DFT results

1. clean copper (111) surface, reaction C8H17S* + H2O → OctSH + OH* at a full inhibitor layer of 1-octanethiol (bound by OctSH → C8H17S* + ½ H2; 6.1 per nm²), 1.48 nm² of surface per supercell: RPBE//r²SCAN+rVV10 (remark: r2SCAN+rVV10 missed its lab check on layers' densities and losses; a higher saddle may lie on the way; a lower path may exist) saddle-point energy relative to the isolated reactants 1.99 eV, highest energy barrier from a minimum lying on the path itself 0.75 eV
2. pristine cubic TaN(100), distorted, reaction Hf(NMe2)4 → C8H23HfN4* + H* (by C-H scission, with the H going to the surface's N; Hf(NMe2)4 = tetrakis(dimethylamido)hafnium), 1.54 nm² of surface per supercell: r²SCAN+rVV10 (remark: a structure isn't fully relaxed; the ideal slab's distortion is peculiar to this cell) length of the new H-N bond in the product 1.03 Å
3. a-Si3N4 surface bearing 4.3 NH2 groups and 4.3 NH groups per nm², HfCl4 adsorbed on a full inhibitor layer of octylphosphonic acid (bound by OctPO3H2 + NH2* → PC8H18O3* + NH3; 4.3 per nm²), 1.16 nm² surface unit cell, gas-phase pressure of 10 Pa: transition-state theory on r²SCAN+rVV10 (remark: not checked against measurements; one patch of a glass that a learned potential made; the slab has a lower form; with estimated vibrations) log10 of the equilibrium site occupancy (fraction of sites) by the intact molecule at 250 °C, neglecting reactions -9.3
4. clean WC(0001) (W-terminated), reaction Hf(NEtMe)4 → Hf(NEtMe)3* + NEtMe* (Hf(NEtMe)4 = tetrakis(ethylmethylamido)hafnium), 0.88 nm² of surface per supercell: rev-vdW-DF2//r²SCAN+rVV10 (remark: r2SCAN+rVV10 missed its lab check on barriers; a lower, reacted state exists; crowded by its periodic images) surface reaction barrier starting from the adsorbed state 0.89 eV